With SevenNet-l3i5 (machine-learned potential), we obtain for CdAlPTe (R3m) a lowest optical phonon at the zone centre (negative if imaginary) of 64.27 cm⁻¹.